DFT results

| Crystal | System | Functional | Remark | VBO (PtS₂ − polar layer) [eV] | Valence-band maximum (VBM) energy of PtS₂ aligned to the vacuum beneath the polar layer [eV] | ΔE_C (PtS₂ − polar layer) [eV] | Conduction band edge E_c of PtS₂ with respect to the vacuum level beneath the polar layer [eV] |
|---|---|---|---|---|---|---|---|
| PtS₂ monolayer on a polar single-layer CuGaP₂Se₆ substrate | √3×√3 on 1×1, 30° twist, polar layer lattice-matched by strain, its polarization P directed toward PtS₂, contact at its Cu-side surface | HSE06 on r2SCAN+rVV10 geometries | not checked against measurements; the polarity is only the starting one, as the polar layer doesn't keep both | -1.162 | -6.653 | -0.189 | -4.091 |